Calculated properties

- tetragonal CaY<sub>4</sub>In<sub>5</sub> (space group P4/mmm): r²SCAN interband contribution to ε<sub>2</sub> at 3 eV 11, interband contribution to ε<sub>2</sub> at 5 eV 5.2
- orthorhombic phosphorus (space group Pmna): r²SCAN+rVV10 interband contribution to ε<sub>2</sub> at 0.5 eV 3.3, interband contribution to ε<sub>2</sub> at 0.75 eV 2.3, interband contribution to ε<sub>2</sub> at 1 eV 1.9, interband contribution to ε<sub>2</sub> at 1.25 eV 1.8, interband contribution to ε<sub>2</sub> at 1.5 eV 1.7, interband contribution to ε<sub>2</sub> at 2 eV 3.0